Computed values

r²SCAN predicts that Eu2Mo4O15 (P-1, no. 2) has an energy above the convex hull of 2 meV atom⁻¹, an E_coh of 5.74 eV per atom and a ρ of 4.77 g/cm³.